First-principles data

| Compound | Case | Functional | Bader charge on a single Zr atom at 2.9 Å from the defect centre, the higher of 2 distinct values there [e] | Average Bader charge of 2 O atoms 3.0 Å from the defect center [e] | QTAIM charge of a single O atom 3.1 Å away from the defect centre [e] | Partial charge q from Bader analysis of one Zr atom 3.3 Å away from the defect center, the lower in signed value of 2 types there [e] | Bader charge on a single Zr atom at 3.3 Å from the defect centre, the higher of 2 distinct values there [e] | QTAIM charge of a single O atom 3.3 Å away from the defect centre [e] |
|---|---|---|---|---|---|---|---|---|
| baddeleyite (ZrO2) | nitrogen–vacancy complex (NO–VO), charge -1, on the O site with 4 Zr at 2.15 to 2.27 Å | r2SCAN | 2.60 | -1.36 | -1.35 | 2.49 | 2.62 | -1.31 |